r2SCAN+rVV10 predicts that a coherent epitaxial Ta film on Pd(110) (remark: this method missed its lab check on wetting; the program warned about an electronic state; the slab's magnetism may be an artefact) has an energy per atom to add monolayer 1 from the unstrained bulk metal (negative if it wets) of 0.02 eV, an energy per atom to add monolayer 2 from the unstrained bulk metal of 0.20 eV, an energy per atom to add monolayer 3 from the unstrained bulk metal of 0.07 eV, a change in surface energy from the first monolayer, against the bulk metal of 0.03 J/m², a binding energy per atom of the first monolayer against free atoms (positive if bound) of 8.28 eV and an energy per atom to bury the first monolayer under the substrate's top layer of -1.23 eV.